Simulation summary

| formula | case | method | remark | transition level below conduction band (0/-1) [eV] | transition level below conduction band (-1/-2) [eV] | transition level above valence band (0/-2) [eV] | transition level above valence band (0/-1) [eV] | transition level above valence band (-1/-2) [eV] |
|---|---|---|---|---|---|---|---|---|
| interstitial O in amorphous InGaZnO4 of low density (5.53 g/cm³) | mean over sites | HSE06 (relaxed in HSE06) | a learned potential made the glass; not checked against measurements, and a related check on crystals missed | 0.84 | 1.37 | 1.46 | 1.76 | 1.23 |